Measurements on SiO2 (Fd-3m) find a = 7.16 Å (α-cristobalite (cubic), high-temperature cubic form) and a density of 2.19 g/cm³ (β-cristobalite). r²SCAN predicts that high cristobalite (SiO2) has a unit cell dimension a of 7.403 Å, a theoretical density of 1.968 g/cc and a ⟨dNN⟩ of 1.603 Å.

PBEsol gives ScInN2 [P4/mmm] an elastic stiffness constant C33 of 309.5 GPa, an elastic stiffness constant C44 of 130.1 GPa, a VRH Poisson's ratio of 0.242, a longitudinal sound speed in the polycrystalline material of 7.366 km/s, an aggregate shear-wave velocity VS of 4.296 km/s and a θD from elastic constants of 621.8 K.

PBEsol predicts that RuNi [P4/mmm, #123] (under +4.5% shear between [001] and [100]) (remark: without LO-TO splitting) has a highest phonon wavenumber at q = 0 (without LO–TO splitting) of 259 1/cm.

TASK predicts that rock-salt AgCl has a hole effective mass (harmonic mean over directions) of 0.631 m0.

r²SCAN gives ordered W0.5Mo0.5Pt [Pm, #6] (uniaxially strained by +3% along [001]) a maximum distance from W to its first-shell neighbors of 2.978 Å and an average lateral strain of -0.936 %.

BLYP predicts that NbMo3S7Se [P3m1, #156] (-1% biaxial strain parallel to (0001)) has a density of states N(E) averaged over approximately EF ± 0.4 eV of 0.193 states/eV per atom.

PBEsol predicts that SnGeHfSiO8 [Imm2] has a lowest zone-centre optic mode frequency (negative when imaginary) of 50.61 1/cm.

PBEsol gives Sr2CrVO6 [P4/mmm, #123] (remark: not the ground state) a total magnetic moment per atom of 0.18 Bohr magnetons per atom.

PET-OMat-S+D3(BJ) (machine-learned potential) predicts that a sheet of W2MoS6 (+0.5% biaxial strain in its plane) has an E_strained − E_unstrained of 0.723 meV/atom and a mean normal membrane stress (tension positive) of 0.797 N/m.

PBEsol+D3 gives CdZn5S6 [P3m1, #156] an average electron effective mass of 0.16 m0.

PET-OMat-S (machine-learned potential) gives Cs4CrPtF12 [R-3m, #166] a bulk modulus of 14 GPa.

PBEsol gives CuFeF4 [Cmmm, #65] a unit cell dimension a of 6.619 Å, a length of lattice vector b of 6.844 Å, a lattice parameter c of 3.110 Å, a theoretical density of 4.606 g/cc and a ⟨dNN⟩ of 1.993 Å.

LDA predicts that VMoGe4 [P21/m, #11] has a density of states N(E) averaged over approximately EF ± 0.4 eV of 0.436 states/eV per atom.

r²SCAN gives Co2CuPtAl4 [P1, #1] (uniaxially strained by +1.6% along [001]) a density of states N(E) averaged over approximately EF ± 0.2 eV of 0.643 states/eV per atom, an E_strained − E_unstrained of 1.967 meV/atom and a tension-positive uniaxial stress of 3.121 GPa.

rVV10 predicts that CdPbSe2 [P4mm] has an atomic volume of 29.0 A^3/atom.

mBJ gives LuScAl2O6 [P21/c] a calculated minimum vertical band gap of 4.611 eV.

LDA predicts that GeGa2S4 [R-3m, #166] (external pressure of 8 GPa) has an atomic volume of 16.4 A^3/atom.

PBEsol gives In2Ga2AlAs5 [R3m, #160] an atomic volume of 24.9 A^3/atom.

HSE06 predicts that Mo2SSe2Te [P3m1] has a calculated band gap Eg of 0.86 eV.

Stillinger-Weber (force field) gives ordered Cd0.5Hg0.5Te [P-4m2, #115] (uniaxially strained by +1% along [100]) (remark: without LO-TO splitting) a highest phonon wavenumber at q = 0 (without LO–TO splitting) of 193 1/cm.

PBE gives GeSi2N4 [Cc, #9] (remark: doubtful) a hole effective mass (harmonic mean over directions) of 1.429 m0.

PBE predicts that rhombohedral In2O3 (+1% biaxial strain parallel to (10-10)) has an E_strained − E_unstrained of 1.620 meV/atom and an average of the two in-plane principal stresses (tension taken as positive) of 2.164 GPa.

MACE-MPA-0+D3(BJ) (machine-learned potential) gives AuGaF4 [Cmmm, #65] (remark: doubtful: it relaxed to a cell whose proportions differ from the given one's by over 8%) an atomic volume of 16.0 A^3/atom.

PBE gives Fe6PtPd5 [P4/mmm, #123] a ΔHf of -0.09 eV per atom.